First-principles data

Formula & Symmetry & System & Theory & Remark & Result \\
\hline
wurtzite Al0.75Sc0.25N with Ga on 25% of the cation sites & - & stress-free, one quasi-random Al24Sc12Ga12N48 cell, single domain & HSE & not checked against measurements & elastic constant C11 324 GPa; elastic constant C12 144 GPa; elastic constant C13 125 GPa; elastic constant C33 263 GPa; elastic constant C44 99 GPa \\
the reactant complex of the gas-phase abstraction Rh(Me-amd)(CO)2 + H → Rh(CH3NC(CH3)NCH2)(CO)2 + H2 & - & doublet; Me-amd: N,N'-dimethylacetamidinate & ωB97X-D3(BJ) & - & C-H distance (bond that the reaction breaks) 1.11 Å; C-H Mayer bond order (bond that the reaction breaks) 0.95; H-H distance (bond that the reaction forms) 3.34 Å; H-H Mayer bond order (bond that the reaction forms) 0.00 \\
delta-TaN & Fm-3m & - & r²SCAN & not checked against measurements; the lattice has imaginary phonons at 295 K in one or more functionals & ballistic conductance per area (across the (001) plane) 1.48 ×10¹⁵ S/m²; ballistic conductance per area (across the (110) plane) 1.65 ×10¹⁵ S/m²; ballistic conductance per area (across the (111) plane) 1.68 ×10¹⁵ S/m²; ballistic conductance per area (mean over all planes) 1.62 ×10¹⁵ S/m² \\
hydrogenated amorphous silicon carbide (a-SiC:H, 42 at.% H, Si40C44H60 cell) & - & reaction Si-CH3 + HCl → Si-Cl + CH4 of one molecule with one Si-CH3 bond, minimum over the sampled bonds of this type & PBE0-D3(BJ) on r2SCAN+rVV10 geometries & the same calculation in r2SCAN+rVV10 missed its lab check on reaction energies; the glass is a bond-switching model & reaction energy (from the free gas and the empty glass, with the by-product removed to the gas, negative if favourable) -1.32 eV \\
Hf(OiPr)4 adsorbed on dried amorphous SiO2, with strained, exposed Si and 1.4 free OH per nm² & - & coverage 0.34 per nm², reacted: split into HfC9H21O3 (on O and Si) and C3H7O (on Si), 1 Hf-O bond opened & r2SCAN+rVV10 & this method missed its lab check; one small patch, and a learned potential made the glass; counts from the monomer, though the vapour can be largely dimers; the surface is metastable, as it has a lower form; other products may be lower & reactive adsorption energy from the gas (negative if exothermic) -5.10 eV \\
reaction RuCp(CO)* → Ru(Cp)* + CO* on Ru(10-11) & - & - & optB88-vdW//rev-vdW-DF2 & this method puts whole depositions too far uphill & reaction energy (each species adsorbed separately) -0.05 eV \\
clean Cu(111) & - & reaction Zr(NMe2)4 → Zr(NMe2)3* + NMe2* (Zr(NMe2)4 = tetrakis(dimethylamido)zirconium) at a full inhibitor layer of acetic acid (bound by AcOH → C2H3O2* + ½ H2; 6.7 per nm²), less one molecule per cell,, cell footprint 1.48 nm² & r2SCAN+rVV10 & not checked against measurements; a higher saddle may lie on the way; the inhibitors move aside, over an unknown barrier; the top may be a constrained point on the way into the layer & transition-state energy (relative to the separated reactants) -0.83 eV; activation barrier (from the adsorbed state) 0.08 eV; shift of the transition-state energy by the inhibitor (inhibited less uninhibited surface, each at its best site) 0.67 eV \\
amorphous In-Ga-Zn-O (In:Ga:Zn = 3:1:1) & - & O atom (bonded to 3 In and 1 Ga at 1.91 to 2.62 Å), quenched structure 1, no defects & LAK on r2SCAN geometries & such values missed their lab check; a learned potential made the glass & quadrupole coupling C_Q of ¹⁷O 3.60 MHz \\
reduced-density amorphous InGaZnO4 (ρ = 5.53 g cm⁻³) & - & O atom (bonded to 1 In and 2 Zn; 3.01 Å from the defect) at interstitial H (charge -1; as H on metal; nearest metals Zn at 1.6 Å, In at 2.0 Å, Zn at 3.2 Å, Zn at 3.3 Å and In at 3.7 Å) & LAK on r2SCAN geometries & such values missed their lab check; a learned potential made the glass; usually not the lowest form at this charge & quadrupole coupling C_Q of ¹⁷O 3.30 MHz \\
gaseous Co(NO) & - & name: nitrosylcobalt & ωB97M-V//ωB97X-D3(BJ) & not checked against measurements; spin-contaminated; not a one-electron transition, so may not be a spectrum's first strong band & anion vertical detachment energy 1.65 eV \\
interstitial N inside the layer in free-standing monolayer ZrNCl (β) & - & - & HSE & such values missed their lab check & transition level above valence band (+1/-1) 1.50 eV; transition level below conduction band (+1/-1) 1.39 eV; transition level relative to the vacuum level (+1/-1) -5.92 eV \\
unsupported (011) nanosheet comprising 7 cationic layers of orthorhombic Pca21-HfO2 & - & polar along c, both faces bare & r2SCAN+rVV10 & not checked against measurements; it may have no barrier to the lower form; only metastable; the k-mesh can miss a band edge & electron affinity (from the bulk band edge, polarization's positive face) 0.38 eV; electron affinity (from the bulk band edge, polarization's negative face) 2.45 eV \\
CH3NH* → CH3N* + H* on the Si-terminated NbSi2(10-12) surface & - & - & r2SCAN+rVV10//rev-vdW-DF2 & the same calculation in rev-vdW-DF2 missed its lab check & activation barrier from the adsorbed reactant 1.38 eV \\
wurtzite GaN with B on 4.17% of the cation sites & - & (0001) film at +3% biaxial strain, one quasi-random Ga46B2N48 cell, uniform polarization reversal through the layered hexagonal structure & HSE06 on r2SCAN+rVV10 geometries & - & calculated band gap (at the transition state) 3.0 eV \\
OZn & - & (Sn_Zn–S_O) defect complex, charge +2, atom: Sn with 4 O at 2.00 to 2.15 Å and 1 S at 2.41 Å, part of the defect & r2SCAN ΔSCF & such values missed their lab check, which had only other elements & core-level Sn 3d binding-energy shift (relative to Sn on Zn's site at charge +2) -0.48 eV; initial-state part of the Sn 3d shift (relative to Sn on Zn's site at charge +2) -0.41 eV; final-state (screening) part of the Sn 3d shift (relative to Sn on Zn's site at charge +2) -0.07 eV \\
gas-phase dissociative electron attachment e⁻ + Ru(acac)(CO) → Ru(CO)⁻ + acac & - & acac: acetylacetonato & B2GP-PLYP-D3(BJ)//ωB97X-D3(BJ) & not checked against measurements; spin-contaminated & thermochemical threshold energy at 0 K 2.82 eV \\